Computed values

aminated (001) facet of monoclinic HfO2 with bridge sites occupied by NH2 at 3.8 groups/nm² and OH at 3.8 groups/nm², reaction O-H* + Ru(EtCp)2 → O-Ru(EtCp)* + EtCpH (Ru(EtCp)2 = bis(ethylcyclopentadienyl)ruthenium), simulation cell cross-section 1.06 nm² by r2SCAN+rVV10 (remark: this method missed its lab check on barriers; a higher saddle may lie on the way; crowded by its periodic images; the slab has a lower form) → activation barrier (from the adsorbed state) 2.33 eV, transition-state energy (relative to the separated reactants) 1.34 eV
bare Cu(111) surface, reaction C4H3S* + H2 → thiophene + H* at a full inhibitor layer of thiophene (bound by thiophene → C4H3S* + ½ H2; 4.7 per nm²), simulation cell cross-section 1.48 nm² by optB88-vdW//r2SCAN+rVV10 (remark: r2SCAN+rVV10 missed its lab check on layers' densities and losses) → activation barrier (from the adsorbed state) 1.25 eV, transition-state energy (relative to the separated reactants) 1.18 eV, reaction energy (from the separated reactants to the adsorbed products) -0.74 eV, reaction energy (from the separated reactants to the separated products) 0.02 eV, reaction energy (from the separated reactants to the separated products, with the surface annealed) -0.10 eV, desorption energy of the gaseous product 0.77 eV
wurtzite CoO(0001) with 5.7 bridging OH per nm² (a model of cobalt's native oxide), reaction O-H* + Ru(cymene)(chd) → O-Ru(chd)(cymene·H)* (Ru(cymene)(chd) = (1,3-cyclohexadiene)(p-cymene)ruthenium), 1.40 nm² cell by HSE06-D3(BJ)//r2SCAN+rVV10 (remark: r2SCAN+rVV10 missed its lab check on barriers; a lower path may exist) → activation barrier (from the adsorbed state) 2.22 eV, transition-state energy (relative to the separated reactants) 1.00 eV
pristine TiN(100), reaction [C6H6N]* + Mo(MeCp)(CO)2(NO) → [C6H6N]Mo(MeCp)(CO)(NO)* + CO (Mo(MeCp)(CO)2(NO) = dicarbonyl(methylcyclopentadienyl)(nitrosyl)molybdenum) at a full inhibitor layer of aniline (bound by aniline → C6H6N* + ½ H2; 4.5 per nm²), less one molecule per cell,, simulation cell cross-section 1.78 nm² by optB88-vdW//r2SCAN+rVV10 (remark: not checked against measurements; from a constrained structure, not a true saddle; its electronic state is in doubt) → activation barrier (from the adsorbed state) 1.68 eV
bare Mo(110), reaction MoF6 → MoF5* + F* at a full inhibitor layer of aniline (bound by aniline → C6H6N* + ½ H2; 2.6 per nm²), 1.54 nm² cell by rev-vdW-DF2//r2SCAN+rVV10 (remark: not checked against measurements; the adsorbed precursor is ionized, so this holds only at about one per cell; the inhibitors move aside, over an unknown barrier) → activation barrier (from the adsorbed state) 1.37 eV
amorphous Si3N4 with 4.3 NH2 and 4.3 NH per nm², carrying the product of RuCpEt(CO)2 → RuC9H10O2* (with new covalent bonds), reaction Ru(C5H5)Et(CO)2* + H2 → RuH(C5H5)(CO)2* + C2H6, simulation cell cross-section 1.16 nm² by ωB97M-V//r2SCAN+rVV10 (remark: not checked against measurements; a higher saddle may lie on the way; an approximate top, which may be no true saddle; its edge-sharing tetrahedra may be unusually reactive; one patch of a glass that a learned potential made; the adsorbed and transition states count from slightly different forms of the surface; the reference surface relaxed to a lower form; the slab has a lower form) → activation barrier (from the adsorbed state) 2.06 eV
OH-terminated hexagonal La2O3(0001) at a coverage of 10.0 OH nm⁻², reaction O-H* + Ru(dmbd)(CO)3 → O-Ru(CO)3(dmbd·H)* (Ru(dmbd)(CO)3 = tricarbonyl(2,3-dimethylbutadiene)ruthenium), simulation cell cross-section 1.20 nm² by rev-vdW-DF2//r2SCAN+rVV10 (remark: r2SCAN+rVV10 missed its lab check on barriers; a lower path may exist; other bonds change too; the slab has a lower form; the surface has many forms, and lower ones may exist) → activation barrier (from the adsorbed state) 1.75 eV, transition-state energy (relative to the separated reactants) 1.11 eV
bare Ru(0001) surface, reaction RuCp2 → C10H9Ru* + H* (by C-H scission; RuCp2 = bis(cyclopentadienyl)ruthenium) at a full inhibitor layer of ethanol (bound by EtOH → C2H5O* + ½ H2; 5.7 per nm²), simulation cell cross-section 1.57 nm² by rev-vdW-DF2//r2SCAN+rVV10 (remark: not checked against measurements; an unconfirmed saddle; the inhibitors move aside, over an unknown barrier) → activation barrier (from the adsorbed state) 1.40 eV
α-cristobalite SiO2(101) with 4.9 Si-H per nm², reaction Ru(PhEt)(Et-chd) → RuC16H22(H)* (in which its Ru-C bond parts, with what it took from the surface in brackets; Ru(PhEt)(Et-chd) = (1-ethyl-1,4-cyclohexadiene)(ethylbenzene)ruthenium), 1.63 nm² cell by ωB97M-V//r2SCAN+rVV10 (remark: r2SCAN+rVV10 missed its lab check on barriers; a lower path may exist) → activation barrier (from the adsorbed state) 1.88 eV, transition-state energy (relative to the separated reactants) 1.12 eV
bare W(110) surface, reaction C9H13O3Si* + H2 → SiPh(OMe)3 + H* at a full inhibitor layer of trimethoxy(phenyl)silane (bound by SiPh(OMe)3 → SiC9H13O3* + ½ H2; 1.3 per nm²), simulation cell cross-section 1.48 nm² by optB88-vdW//r2SCAN+rVV10 (remark: r2SCAN+rVV10 missed its lab check on layers' densities and losses; some of the layer's molecules broke further as it was packed) → activation barrier (from the adsorbed state) 0.54 eV, transition-state energy (relative to the separated reactants) 0.42 eV, reaction energy (from the separated reactants to the adsorbed products) -1.24 eV, reaction energy (from the separated reactants to the separated products) 2.09 eV, desorption energy of the gaseous product 3.34 eV
amorphous InGaZnO4 surface with an OH density of 6.9 nm⁻², reaction O-H* + MoOCl4 → O-MoOCl3* + HCl, simulation cell cross-section 1.16 nm² by optB88-vdW//r2SCAN+rVV10 (remark: r2SCAN+rVV10 missed its lab check on barriers; a higher saddle may lie on the way; an unconfirmed saddle; includes a rearrangement of the surface; one patch of a glass that a learned potential made; the adsorbed molecule has a nearly broken bond; the slab has a lower form) → activation barrier (from the adsorbed state) 1.68 eV
dimerized Ge(100)-(2×1) surface saturated with one H atom per dimer atom, reaction Ge-H* + Ru(EtCp)2 → Ge-Ru(EtCp)* + EtCpH (Ru(EtCp)2 = bis(ethylcyclopentadienyl)ruthenium), simulation cell cross-section 1.28 nm² by rev-vdW-DF2//r2SCAN+rVV10 (remark: r2SCAN+rVV10 missed its lab check on barriers; a lower path may exist) → activation barrier (from the adsorbed state) 1.42 eV, transition-state energy (relative to the separated reactants) 0.81 eV